Relaxed structures from a DFT study of a single Al adatom at a B step (with a triangular microfacet), with Bi in every second site of its edge, of Al(111)

They can include metastable forms and reference structures, such as a clean host or a free molecule. Learned potentials proposed many of the starting structures, and made any amorphous part.

A clean slab (Al94Bi2), relaxed in r2SCAN+rVV10 with the first 48 atoms held:
96
Lattice="11.284 0 0 0 13.2317 0 0 0 25.3" pbc="T T F"
Al 0 4.811 2
Al 2.821 4.811 2
Al 5.642 4.811 2
Al 8.463 4.811 2
Al 1.411 7.217 2.425
Al 4.231 7.217 2.425
Al 7.053 7.217 2.425
Al 9.874 7.217 2.425
Al 0 9.623 2.851
Al 2.821 9.623 2.851
Al 5.642 9.623 2.851
Al 8.463 9.623 2.851
Al 1.411 12.029 3.276
Al 4.231 12.029 3.276
Al 7.053 12.029 3.276
Al 9.874 12.029 3.276
Al 0 1.203 3.701
Al 2.821 1.203 3.701
Al 5.642 1.203 3.701
Al 8.463 1.203 3.701
Al 1.411 3.609 4.126
Al 4.231 3.609 4.126
Al 7.053 3.609 4.126
Al 9.874 3.609 4.126
Al 0 6.014 4.552
Al 2.821 6.014 4.552
Al 5.642 6.014 4.552
Al 8.463 6.014 4.552
Al 1.411 8.42 4.977
Al 4.231 8.42 4.977
Al 7.053 8.42 4.977
Al 9.874 8.42 4.977
Al 0 10.826 5.402
Al 2.821 10.826 5.402
Al 5.642 10.826 5.402
Al 8.463 10.826 5.402
Al 1.411 0 5.828
Al 4.231 0 5.828
Al 7.053 0 5.828
Al 9.874 0 5.828
Al 0 2.406 6.253
Al 2.821 2.406 6.253
Al 5.642 2.406 6.253
Al 8.463 2.406 6.253
Al 1.411 4.811 6.678
Al 4.231 4.811 6.678
Al 7.053 4.811 6.678
Al 9.874 4.811 6.678
Al 2.826 7.226 7.129
Al 5.637 7.226 7.129
Al 8.468 7.226 7.129
Al 11.279 7.226 7.129
Al 1.411 9.621 7.537
Al 4.231 9.624 7.525
Al 7.053 9.621 7.537
Al 9.874 9.624 7.525
Al 0.003 12.042 7.936
Al 2.818 12.042 7.936
Al 5.645 12.042 7.936
Al 8.46 12.042 7.936
Al 1.411 1.22 8.37
Al 4.231 1.214 8.382
Al 7.053 1.22 8.37
Al 9.874 1.214 8.382
Al 2.826 3.611 8.812
Al 5.637 3.611 8.812
Al 8.468 3.611 8.812
Al 11.279 3.611 8.812
Al 1.411 6.008 9.205
Al 7.053 6.008 9.205
Al 4.231 6.051 9.275
Al 9.874 6.051 9.275
Al 2.83 8.478 9.73
Al 5.633 8.478 9.73
Al 8.472 8.478 9.73
Al 11.275 8.478 9.73
Al 1.411 10.844 10.101
Al 4.231 10.845 10.087
Al 7.053 10.844 10.101
Al 9.874 10.845 10.087
Al -0.001 13.223 10.51
Al 2.822 13.223 10.51
Al 5.641 13.223 10.51
Al 8.464 13.223 10.51
Al 1.411 2.343 10.956
Al 7.053 2.343 10.956
Al 4.231 2.359 10.994
Al 9.874 2.359 10.994
Al 0.007 4.696 11.37
Al 2.814 4.696 11.37
Al 5.649 4.696 11.37
Al 8.456 4.696 11.37
Al 1.411 7.067 11.652
Al 7.053 7.067 11.652
Bi 4.231 7.249 12.314
Bi 9.874 7.249 12.314

A clean slab (Al94Bi2), relaxed in PBEsol with the first 48 atoms held:
96
Lattice="11.3542 0 0 0 13.314 0 0 0 25.4574" pbc="T T F"
Al 0 4.841 2.012
Al 2.839 4.841 2.012
Al 5.677 4.841 2.012
Al 8.516 4.841 2.012
Al 1.419 7.262 2.44
Al 4.258 7.262 2.44
Al 7.096 7.262 2.44
Al 9.935 7.262 2.44
Al 0 9.683 2.868
Al 2.839 9.683 2.868
Al 5.677 9.683 2.868
Al 8.516 9.683 2.868
Al 1.419 12.104 3.296
Al 4.258 12.104 3.296
Al 7.096 12.104 3.296
Al 9.935 12.104 3.296
Al 0 1.21 3.724
Al 2.839 1.21 3.724
Al 5.677 1.21 3.724
Al 8.516 1.21 3.724
Al 1.419 3.631 4.152
Al 4.258 3.631 4.152
Al 7.096 3.631 4.152
Al 9.935 3.631 4.152
Al 0 6.052 4.58
Al 2.839 6.052 4.58
Al 5.677 6.052 4.58
Al 8.516 6.052 4.58
Al 1.419 8.473 5.008
Al 4.258 8.473 5.008
Al 7.096 8.473 5.008
Al 9.935 8.473 5.008
Al 0 10.893 5.436
Al 2.839 10.893 5.436
Al 5.677 10.893 5.436
Al 8.516 10.893 5.436
Al 1.419 0 5.864
Al 4.258 0 5.864
Al 7.096 0 5.864
Al 9.935 0 5.864
Al 0 2.421 6.292
Al 2.839 2.421 6.292
Al 5.677 2.421 6.292
Al 8.516 2.421 6.292
Al 1.419 4.841 6.72
Al 4.258 4.841 6.72
Al 7.096 4.841 6.72
Al 9.935 4.841 6.72
Al 2.846 7.275 7.171
Al 5.67 7.275 7.171
Al 8.523 7.275 7.171
Al 11.347 7.275 7.171
Al 1.419 9.687 7.575
Al 4.258 9.689 7.567
Al 7.096 9.687 7.575
Al 9.935 9.689 7.567
Al 0.003 12.12 7.982
Al 2.836 12.12 7.982
Al 5.68 12.12 7.982
Al 8.513 12.12 7.982
Al 1.419 1.234 8.418
Al 4.258 1.228 8.431
Al 7.096 1.234 8.418
Al 9.935 1.228 8.431
Al 2.845 3.641 8.863
Al 5.67 3.641 8.863
Al 8.523 3.641 8.863
Al 11.347 3.641 8.863
Al 1.419 6.052 9.25
Al 7.096 6.052 9.25
Al 4.258 6.106 9.334
Al 9.935 6.106 9.334
Al 2.846 8.548 9.782
Al 5.669 8.548 9.782
Al 8.523 8.548 9.782
Al 11.346 8.548 9.782
Al 1.419 10.923 10.159
Al 4.258 10.921 10.153
Al 7.096 10.923 10.159
Al 9.935 10.921 10.153
Al 2.84 0 10.568
Al 5.675 0 10.568
Al 8.517 0 10.568
Al 11.352 0 10.568
Al 1.419 2.361 11.02
Al 7.096 2.361 11.02
Al 4.258 2.378 11.061
Al 9.935 2.378 11.061
Al 0.01 4.728 11.433
Al 2.829 4.728 11.433
Al 5.687 4.728 11.433
Al 8.506 4.728 11.433
Al 1.419 7.121 11.707
Al 7.096 7.121 11.707
Bi 4.258 7.309 12.312
Bi 9.935 7.309 12.312

A clean slab (Al94Bi2), relaxed in RPBE with the first 48 atoms held:
96
Lattice="11.4993 0 0 0 13.4841 0 0 0 25.7827" pbc="T T F"
Al 0 4.903 2.038
Al 2.875 4.903 2.038
Al 5.75 4.903 2.038
Al 8.625 4.903 2.038
Al 1.437 7.355 2.472
Al 4.312 7.355 2.472
Al 7.187 7.355 2.472
Al 10.062 7.355 2.472
Al 0 9.807 2.905
Al 2.875 9.807 2.905
Al 5.75 9.807 2.905
Al 8.625 9.807 2.905
Al 1.437 12.258 3.338
Al 4.312 12.258 3.338
Al 7.187 12.258 3.338
Al 10.062 12.258 3.338
Al 0 1.226 3.772
Al 2.875 1.226 3.772
Al 5.75 1.226 3.772
Al 8.625 1.226 3.772
Al 1.437 3.677 4.205
Al 4.312 3.677 4.205
Al 7.187 3.677 4.205
Al 10.062 3.677 4.205
Al 0 6.129 4.638
Al 2.875 6.129 4.638
Al 5.75 6.129 4.638
Al 8.625 6.129 4.638
Al 1.437 8.581 5.072
Al 4.312 8.581 5.072
Al 7.187 8.581 5.072
Al 10.062 8.581 5.072
Al 0 11.033 5.505
Al 2.875 11.033 5.505
Al 5.75 11.033 5.505
Al 8.625 11.033 5.505
Al 1.437 0 5.939
Al 4.312 0 5.939
Al 7.187 0 5.939
Al 10.062 0 5.939
Al 0 2.452 6.372
Al 2.875 2.452 6.372
Al 5.75 2.452 6.372
Al 8.625 2.452 6.372
Al 1.437 4.903 6.806
Al 4.312 4.903 6.806
Al 7.187 4.903 6.806
Al 10.062 4.903 6.806
Al 2.883 7.371 7.262
Al 5.742 7.371 7.262
Al 8.632 7.371 7.262
Al 11.492 7.371 7.262
Al 1.437 9.806 7.673
Al 4.312 9.812 7.659
Al 7.187 9.806 7.673
Al 10.062 9.812 7.659
Al 0.004 12.281 8.073
Al 2.871 12.281 8.073
Al 5.753 12.281 8.073
Al 8.621 12.281 8.073
Al 1.437 1.259 8.522
Al 4.312 1.252 8.536
Al 7.187 1.259 8.522
Al 10.062 1.252 8.536
Al 2.883 3.693 8.973
Al 5.742 3.693 8.973
Al 8.632 3.693 8.973
Al 11.492 3.693 8.973
Al 1.437 6.136 9.367
Al 7.187 6.136 9.367
Al 4.312 6.195 9.455
Al 10.062 6.195 9.455
Al 2.89 8.664 9.926
Al 5.735 8.664 9.926
Al 8.639 8.664 9.926
Al 11.485 8.664 9.926
Al 1.437 11.077 10.267
Al 4.312 11.075 10.262
Al 7.187 11.077 10.267
Al 10.062 11.075 10.262
Al 2.877 0.011 10.695
Al 5.748 0.011 10.695
Al 8.627 0.011 10.695
Al 11.497 0.011 10.695
Al 1.437 2.398 11.157
Al 4.312 2.417 11.205
Al 7.187 2.398 11.157
Al 10.062 2.417 11.205
Al 0.009 4.793 11.573
Al 2.865 4.793 11.573
Al 5.759 4.793 11.573
Al 8.615 4.793 11.573
Al 1.437 7.21 11.856
Al 7.187 7.21 11.856
Bi 4.312 7.361 12.56
Bi 10.062 7.361 12.56
